Computed values

Ag2 Mg1 S4 Si1 (I-4)
functional: r2SCAN
elastic Debye temperature: 253.8 K

Li1 N1 S1 Th1 (R-3m)
functional: optPBE-vdW
elastic Debye temperature: 342.8 K

In1 S2 Y1 (R-3m)
functional: SOGGA
elastic Debye temperature: 284.0 K

Ga2 Se2 Sr1 Te2 (Cccm)
functional: PBEsol
elastic Debye temperature: 197.6 K

Sr2Sc (R-3m)
functional: HISS
elastic Debye temperature: 147.0 K

Cd2 Rb2 S1 Se2 (C2/m)
functional: PBEsol
elastic Debye temperature: 156.1 K

As1 K1 Na2 (Pmmn)
functional: PBEsol
elastic Debye temperature: 223.2 K

Al1 Ga1 N1 P1 (P-4m2)
functional: PBEsol
elastic Debye temperature: 541.4 K

Al1 As1 B1 Sb1 (Pmm2)
functional: PET-OMat-S (machine-learned potential)
elastic Debye temperature: 359.6 K

Lu1 Nb1 O2 S2 (C2)
functional: SevenNet-l3i5+D3(BJ) (machine-learned potential)
elastic Debye temperature: 320.1 K

TaNbWRu (P4mm)
functional: HSE06
elastic Debye temperature: 373.3 K

Ir2 Rh1 V1 (P4/mmm)
functional: BEEF-vdW
elastic Debye temperature: 472.8 K

ordered Si0.25Sn0.75O2 (C2/m)
functional: r2SCAN
elastic Debye temperature: 632.9 K

InGaBP3 (Imm2)
functional: PET-MAD-S 1.6 (machine-learned potential)
elastic Debye temperature: 447.7 K

Al2 Ga3 In1 N6 (Pmm2)
functional: PET-OMAD-S+D3(BJ) (machine-learned potential)
elastic Debye temperature: 593.3 K

CuAgCl2 (P-4m2)
functional: AM05
elastic Debye temperature: 142.6 K

ordered Mg0.5Hg0.5Te (I-42d)
functional: HSE06
elastic Debye temperature: 161.4 K

As1 Ge4 Li2 Sb5 (Cm)
functional: PBEsol
elastic Debye temperature: 193.2 K

ordered Sr0.25Ca0.75S (P4/mmm)
functional: PBEsol
elastic Debye temperature: 419.8 K

Mg4ZnS5 (R-3m)
functional: PBEsol
elastic Debye temperature: 518.3 K

GaAl2NP2 (Imm2)
functional: PET-OMAD-S+D3(BJ) (machine-learned potential)
elastic Debye temperature: 527.9 K

Ag1 La1 Mg5 (P4/mmm)
functional: PBEsol
elastic Debye temperature: 248.0 K

Fr1 Lu1 O2 (P6_3/mmc)
functional: HSE06
elastic Debye temperature: 271.7 K